{"compound": "tetragonal LaVO4", "space_group": "No. 141", "system": "vanadium antisite on the La site", "method": "r2SCAN with HSE06 band edges", "transition level above valence band (+1/0) [eV]": 2.70, "transition level below conduction band (+1/0) [eV]": 1.88, "transition level above valence band (0/-1) [eV]": 3.39, "transition level below conduction band (0/-1) [eV]": 1.19}
{"compound": "Ti3Co2Pt", "space_group": "P4/mmm", "method": "r2SCAN + spin-orbit coupling", "magnetic anisotropy constant [MJ/m³]": 0.042, "magnetic anisotropy energy [meV per magnetic atom]": 0.011}